cubic Ca2Ta2O7(100) grown on monoclinic GdTaO4(001); r2SCAN+rVV10; work of separation: 1.58 J/m²; shortest distance across: 1.98 Å; interface dipole: -0.67 eV
O-terminated delafossite-structured PtCoO2(0001)–Pt(111) interface; r2SCAN+rVV10; work of separation: 3.05 J/m²; work of adhesion (at most twice the metal's surface energy): 3.05 J/m²; contact angle: 63 degrees; spacing: 2.05 Å
cubic InSb(100) grown on monoclinic Y2SiO5(10-1); r2SCAN+rVV10; work of separation: 0.62 J/m²; shortest distance across: 2.24 Å; interface dipole: 0.27 eV
F-43m BN(110) on Cc Ga2Se3(010); r2SCAN+rVV10; work of separation: 0.24 J/m²; shortest distance across: 3.05 Å; interface dipole: -0.08 eV
Ta2PdSe6 bilayer; r2SCAN+rVV10 (remark: this method failed a lab check: work of separation); work of separation: 0.339 J/m²
tetragonal AgGaSe2(110) grown on tetragonal CdGeAs2(110); r2SCAN+rVV10; work of separation: 1.14 J/m²; shortest distance across: 2.41 Å; interface dipole: 0.25 eV
trigonal ZrTe2(0001) grown on trigonal La2O3(0001); r2SCAN+rVV10 (remark: this method failed a lab check: work of separation); work of separation: 0.43 J/m²
monoclinic NbSb2(001) grown on cubic ScSe(100); r2SCAN+rVV10; work of separation: 1.57 J/m²; shortest distance across: 2.61 Å; contact potential: 0.59 eV
cubic Rh(110) grown on tetragonal NbIr(110); r2SCAN+rVV10; work of separation: 5.48 J/m²; shortest distance across: 2.46 Å; contact potential: -0.06 eV
hexagonal BeO(10-10) grown on rhombohedral GaF3(11-20); r2SCAN+rVV10; work of separation: 1.32 J/m²; shortest distance across: 1.55 Å; interface dipole: -2.84 eV
Pmn21 Cu2MgSiSe4(010) on I4/mmm Sr2TiO4(110); r2SCAN+rVV10; work of separation: 0.60 J/m²; shortest distance across: 1.97 Å; interface dipole: 0.74 eV
orthorhombic Li2PdO2(001) grown on hexagonal YCuO2(10-10); r2SCAN+rVV10; work of separation: 0.74 J/m²; shortest distance across: 1.88 Å; interface dipole: -1.08 eV
hexagonal Cd(0001) grown on hexagonal PdTe(10-10); r2SCAN+rVV10; work of separation: 1.01 J/m²; shortest distance across: 2.68 Å; contact potential: -1.05 eV
orthorhombic CaSnO3(001) grown on trigonal Si3N4(10-10); r2SCAN+rVV10; work of separation: 3.94 J/m²; shortest distance across: 1.66 Å; interface dipole: -3.29 eV
TiSi2(001) (C49 type)–Ni(111) interface; r2SCAN+rVV10 (remark: this method failed its lab check); work of separation: 4.12 J/m²; work of adhesion (at most twice the metal's surface energy): 4.12 J/m²; contact angle: 48 degrees
Pm-3m ScF3(110) on I-42d MgGeAs2(110); r2SCAN+rVV10; work of separation: 1.05 J/m²; shortest distance across: 1.93 Å; interface dipole: 1.73 eV
hexagonal Tm(10-11) grown on tetragonal CoSn2(100); r2SCAN+rVV10; work of separation: 2.82 J/m²; shortest distance across: 2.70 Å; contact potential: -1.11 eV
Ba(110) on C-ended Ti3AlC(001) (antiperovskite structure); r2SCAN+rVV10; work of separation: 1.67 J/m²; work of adhesion (at most twice the metal's surface energy): 0.80 J/m²; contact angle: 0 degrees; spacing: 2.63 Å
tetragonal KrF2(112) grown on orthorhombic PbZrO3(100); r2SCAN+rVV10; work of separation: 2.56 J/m²; shortest distance across: 2.00 Å; interface dipole: 3.74 eV
P63/mmc Mo2GaC(0001) on Fm-3m K2SiF6(110); r2SCAN+rVV10 (remark: this method failed a lab check: work of separation); work of separation: 0.57 J/m²
P-6m2 MoP(0001) on P63/mmc WS2(0001); r2SCAN+rVV10 (remark: this method failed a lab check: work of separation); work of separation: 2.38 J/m²
hexagonal Ti5Si3(10-10) grown on cubic PbTe(110); r2SCAN+rVV10 (remark: this method failed a lab check: work of separation); work of separation: 1.89 J/m²
TiO2(101) (anatase type)–Re(0001) interface; r2SCAN+rVV10 (remark: this method failed a lab check: a work of adhesion's change between two substrates); work of separation: 1.24 J/m²; work of adhesion (at most twice the metal's surface energy): 1.24 J/m²; contact angle: 128 degrees
orthorhombic BeSiN2(010) grown on cubic Ge(111); r2SCAN+rVV10; work of separation: 1.31 J/m²; shortest distance across: 1.96 Å; interface dipole: 0.26 eV